DFT results

| formula | symmetry | case | method | remark | surface energy [J/m²] |
|---|---|---|---|---|---|
| VRh | Pm-3m | (111) surface | r²SCAN | perhaps lowered by a distortion | 2.30 |
| Tc2Bi2O7 | Ima2 | (100) slab | r²SCAN | - | 0.99 |
| NiMnTi2Si2 | P21/m | (10-1) slab | r2SCAN+rVV10 | - | 2.50 |
| Cs2SiF6 | Fm-3m | (551) slab | r²SCAN | - | 0.18 |